{"compound": "MnSe", "space_group": "Cmc2₁", "system": "uniaxial strain ∥ [010]: -1%", "method": "DFT-PBEsol", "total magnetic moment per atom [μB/atom]": 0.00}
{"compound": "cubic LaAlO₃", "system": "uniaxial strain ∥ [110]: -3%", "method": "r2SCAN+D3(BJ)", "me* [m0]": 0.52}
{"compound": "BiSb₃S₂Te₄", "space_group": "R3m", "system": "(001) biaxial strain, ε = -1.2%", "method": "PBE+D3(BJ)", "cell length a [Å]": 4.130, "length of lattice vector c [Å]": 58.41, "ρ_calc [g cm⁻³]": 6.633, "mean distance to the closest neighbouring atom [Å]": 2.908, "minimum distance from S to its nearest neighbors [Å]": 2.712, "distance from S to its farthest first-shell neighbor [Å]": 2.765}
{"compound": "AlBN₂", "space_group": "Pmm2", "system": "at a pressure of 4.5 GPa", "method": "r2SCAN+rVV10", "remark": "doubtful", "hole conductivity effective mass (directional harmonic mean) [m0]": 1.206}
{"compound": "BaPbSn₂O₆", "space_group": "Amm2", "system": "(001) biaxial strain, ε = -1%", "method": "PET-OMAD-S+D3(BJ) (machine-learned potential)", "average volume per atom [Å^3/atom]": 13.4}
{"compound": "Ca6SnGeO2", "space_group": "P4/mmm", "method": "DFT (LDA)", "bulk modulus [GPa]": 65}
{"compound": "CaZn₂P₂", "space_group": "P3̄m1", "system": "(0001) biaxial strain, ε = +1%", "experimental value": "unstrained CaZn2P2 (CaAl2Si2 type, P-3m1): a = 4.038, c = 6.836 Å (X-ray diffraction)", "method": "DFT-PBEsol", "cell length a [Å]": 4.026, "length of lattice vector c [Å]": 6.695, "ρ_calc [g cm⁻³]": 4.112, "mean distance to the closest neighbouring atom [Å]": 2.524, "minimum distance from Ca to its nearest neighbors [Å]": 2.910, "distance from Ca to its farthest first-shell neighbor [Å]": 2.910}
{"compound": "GeSiO₄", "space_group": "I4̄", "method": "optB88-vdW", "computed bandgap [eV]": 4.50}